First-principles data

Formula	System	Method	Remark	Result
a-InGaZnO (In:Ga:Zn = 1:3:2)	O atom (neighbours Ga at 1.84 Å (which has 3 O), Ga at 2.04 Å (4 O), Zn at 2.11 Å (5 O), In at 2.34 Å (5 O); 2.87 Å from the defect) at an O vacancy (charge +1; the missing O was bonded to 2 Ga and 1 Zn; nearest metals Ga at 1.8 Å, Ga at 1.8 Å, Zn at 2.1 Å, Ga at 2.9 Å and Zn at 3.5 Å)	LAK on r2SCAN geometries	a learned potential made the glass; this form is never the stable one in HSE06	s-like net spin within the atom's PAW radius 0.004 electrons; p-projected spin density integrated over the atomic PAW sphere 0.062 electrons
a-InGaZnO (In:Ga:Zn = 1:1:2)	Zn atom (neighbours O at 1.97, 1.98, 2.01 and 2.02 Å; nearest metal Zn at 2.89 Å; 5.1 Å from the defect) at an O vacancy holding one H (charge 0; as H on metal; the missing O was bonded to 2 Ga and 1 Zn; nearest metals Ga at 1.9 Å, Zn at 2.5 Å, Ga at 2.7 Å, Zn at 3.1 Å and Zn at 3.2 Å)	DFT (r2SCAN)	a learned potential made the glass; this form is never the stable one in HSE06	s-like net spin within the atom's PAW radius 0.004 electrons; p-projected spin density integrated over the atomic PAW sphere 0.003 electrons; atomic d spin population ρ_d within the PAW radius 0.002 electrons
non-crystalline In-Ga oxide of metal composition In:Ga = 1:5	In atom (neighbours O at 2.08, 2.08, 2.17, 2.22 and 2.29 Å; H at 2.38 Å; nearest metal Ga at 3.06 Å; 2.38 Å from the defect) at an O vacancy holding two H (charge +1; as H2; the missing O was bonded to 1 In and 2 Ga; nearest metals Ga at 1.9 Å, Ga at 2.2 Å, In at 2.4 Å, Ga at 3.3 Å and Ga at 3.6 Å)	DFT (r2SCAN)	a learned potential made the glass; this form is never the stable one in HSE06	s-like net spin within the atom's PAW radius 0.008 electrons; p-projected spin density integrated over the atomic PAW sphere 0.009 electrons; atomic d spin population ρ_d within the PAW radius 0.005 electrons
a-InGaZnO (In:Ga:Zn = 1:4:1)	O atom (neighbours Ga at 1.83 Å (which has 4 O), Zn at 2.04 Å (4 O), In at 2.20 Å (6 O); 3.07 Å from the defect) at an O vacancy (charge +1; the missing O was bonded to 1 Ga and 2 Zn; nearest metals Ga at 1.8 Å, Zn at 2.0 Å, Zn at 2.3 Å, Ga at 3.2 Å and Ga at 3.5 Å)	LAK on r2SCAN geometries	a learned potential made the glass; this form is never the stable one in HSE06	s-like net spin within the atom's PAW radius 0.003 electrons; p-projected spin density integrated over the atomic PAW sphere 0.033 electrons
non-crystalline Ga-Zn oxide of metal composition Ga:Zn = 5:1	Ga atom (neighbours O at 1.89, 1.93, 2.04 and 2.17 Å; H at 1.97 Å; nearest metal Ga at 2.72 Å; 1.76 Å from the defect) with the most spin in its sphere at an O vacancy holding one H (charge 0; as H on metal; the missing O was bonded to 2 Ga and 1 Zn; nearest metals Ga at 1.8 Å, Zn at 2.0 Å, Ga at 2.2 Å, Ga at 2.6 Å and Ga at 2.8 Å)	DFT (r2SCAN)	a learned potential made the glass; this form is never the stable one in HSE06	s-like net spin within the atom's PAW radius 0.100 electrons; p-projected spin density integrated over the atomic PAW sphere 0.060 electrons; atomic d spin population ρ_d within the PAW radius 0.009 electrons
non-crystalline In-Zn oxide of metal composition In:Zn = 1:2	Zn atom (neighbours O at 1.96, 2.01 and 2.06 Å; nearest metal Zn at 2.63 Å; 1.77 Å from the defect) with the most spin in its sphere at an O vacancy (charge +1; the missing O was bonded to 3 Zn; nearest metals Zn at 1.7 Å, Zn at 1.8 Å, Zn at 2.1 Å, Zn at 2.9 Å and Zn at 3.2 Å)	HSE06 on r2SCAN geometries	a learned potential made the glass; it may ionize in a larger cell; this form is never the stable one in HSE06	s-like net spin within the atom's PAW radius 0.071 electrons; p-projected spin density integrated over the atomic PAW sphere 0.056 electrons; atomic d spin population ρ_d within the PAW radius 0.008 electrons
amorphous InGaZnO4	Ga atom (neighbours O at 1.91, 1.92, 2.04 and 2.08 Å; nearest metal In at 2.99 Å; 2.21 Å from the defect) with the most spin in its sphere at an O vacancy (charge +1; the missing O was bonded to 1 In and 2 Ga; nearest metals Ga at 2.2 Å, In at 2.3 Å, Ga at 2.9 Å, In at 2.9 Å and Zn at 3.6 Å)	HSE06 on r2SCAN geometries	a learned potential made the glass; this form is never the stable one in HSE06	s-like net spin within the atom's PAW radius 0.067 electrons; p-projected spin density integrated over the atomic PAW sphere 0.067 electrons; atomic d spin population ρ_d within the PAW radius 0.013 electrons
non-crystalline In-Ga oxide of metal composition In:Ga = 1:1	In atom (neighbours O at 2.03, 2.07, 2.08 and 2.12 Å; nearest metal In at 3.25 Å; 2.13 Å from the defect) at an O vacancy (charge +1; the missing O was bonded to 3 In and 1 Ga; nearest metals In at 1.9 Å, In at 2.1 Å, Ga at 2.4 Å, In at 2.6 Å and In at 3.8 Å)	DFT (r2SCAN)	a learned potential made the glass; this form is never the stable one in HSE06	s-like net spin within the atom's PAW radius 0.012 electrons; p-projected spin density integrated over the atomic PAW sphere 0.013 electrons; atomic d spin population ρ_d within the PAW radius 0.010 electrons
a-InGaZnO (In:Ga:Zn = 2:3:1)	In atom (neighbours O at 2.10, 2.11, 2.15, 2.25, 2.29 and 2.63 Å; nearest metal Ga at 3.12 Å; 4.17 Å from the defect) at an O vacancy (charge +1; the missing O was bonded to 2 In and 1 Ga; nearest metals In at 1.7 Å, Ga at 1.8 Å, In at 2.5 Å, Ga at 2.9 Å and Zn at 3.0 Å)	LAK on r2SCAN geometries	a learned potential made the glass; this form is never the stable one in HSE06	s-like net spin within the atom's PAW radius 0.003 electrons; p-projected spin density integrated over the atomic PAW sphere 0.003 electrons; atomic d spin population ρ_d within the PAW radius 0.001 electrons
a-InGaZnO (In:Ga:Zn = 2:1:3)	O atom (neighbours Zn at 2.02 Å (which has 4 O), In at 2.11 Å (4 O), In at 2.24 Å (6 O), In at 2.30 Å (6 O); 5.44 Å from the defect) at an O vacancy (charge +1; the missing O was bonded to 2 In, 1 Ga and 1 Zn; nearest metals In at 2.4 Å, In at 2.4 Å, Zn at 2.5 Å, Ga at 2.7 Å and Ga at 3.2 Å)	DFT (r2SCAN)	a learned potential made the glass; it may ionize in a larger cell; this form is never the stable one in HSE06	s-like net spin within the atom's PAW radius 0.007 electrons; p-projected spin density integrated over the atomic PAW sphere 0.062 electrons
a-InGaZnO (In:Ga:Zn = 3:2:1)	O atom (neighbours In at 2.07 Å (which has 4 O), In at 2.11 Å (4 O), In at 2.29 Å (6 O); 3.65 Å from the defect) at an O vacancy (charge +1; the missing O was bonded to 1 In, 2 Ga and 1 Zn; nearest metals In at 2.0 Å, Ga at 2.0 Å, Zn at 2.5 Å, Ga at 2.5 Å and Ga at 3.5 Å)	HSE06 on r2SCAN geometries	a learned potential made the glass; this form is never the stable one in HSE06	s-like net spin within the atom's PAW radius 0.004 electrons; p-projected spin density integrated over the atomic PAW sphere 0.077 electrons
non-crystalline In-Zn oxide of metal composition In:Zn = 2:1	O atom (neighbours Zn at 2.00 Å (which has 4 O), In at 2.08 Å (4 O), In at 2.17 Å (5 O), In at 2.31 Å (6 O); 2.79 Å from the defect) at an O vacancy (charge +1; the missing O was bonded to 3 In; nearest metals In at 1.9 Å, In at 2.1 Å, In at 2.2 Å, Zn at 3.5 Å and Zn at 3.6 Å)	LAK on r2SCAN geometries	a learned potential made the glass; the structure isn't a minimum in HSE06; it may ionize in a larger cell; this form is never the stable one in HSE06	s-like net spin within the atom's PAW radius 0.006 electrons; p-projected spin density integrated over the atomic PAW sphere 0.052 electrons